Calculated properties

compound	symmetry	system	functional	remark	Fermi contact hyperfine coupling a$_{iso}$ of ¹⁷O [MHz]	¹⁷O anisotropic HFCC A$_{aniso}$ (A∥ = A$_{iso}$ + 2A_aniso) [MHz]	quadrupolar coupling constant χ of oxygen-17 [MHz]	Voronoi spin population of the atom [electrons]
monoclinic HfO2	P21/c	Si on Hf's site next to W on Hf's site, charge -2, spin 1, about C1 symmetry, nucleus: O with 1 Si at 1.70 Å and 2 Hf at 2.13 to 2.15 Å, 4.6 Å from the atom with the most spin	DD-PBE0 on HSE06 geometries	may be spin-contaminated	16.4	4.08	2.68	-0.047